Simulation summary

With MACE-MPA-0 (machine-learned potential), we obtain for AgNi (Pmma, No. 51) a bulk modulus B0 of 114 GPa.
With PBEsol, we obtain for CdCa₂O₃ (P3̄m1, No. 164) (using the Ca₂MgO₃ cell parameters) an average nearest-neighbour interatomic distance of 2.289 angstrom and an average of the 6 shortest interatomic distances from the Cd site of 2.308 angstrom.
Calculations on YLa₂O₂ (I4/mmm, No. 139) with PET-OMat-S (machine-learned potential) (remark: without LO-TO splitting) yield a highest Γ-point phonon frequency of 414 cm-1.
Calculations on Sc₆GeTe₄S (C2/m, No. 12) with r2SCAN+rVV10 yield a ΔEf of -1.44 eV/atom.
Calculations on Nb10FeCo (I4/mmm) with vdW-DF2 yield an electronic DOS in a window of about ±0.4 eV centered on the Fermi energy of 1.105 states/eV per atom, a spin polarization near the Fermi level of 3.43 % and a largest atomic spin magnetic moment of 0.889 Bohr magnetons.
Calculations on BiScSr₂O₆ (Fm3̄m, No. 225) with r2SCAN yield a ΔEf of -2.66 eV/atom.
Calculations on Co₂Gd₂Mg₃ (C2/m, No. 12) with PBEsol yield a ΔEf of -0.10 eV/atom.
With PBEsol, we obtain for AlSc₂N₃ (Cm, No. 8) a reciprocal of the direction-averaged inverse hole effective mass of 0.419 mₑ.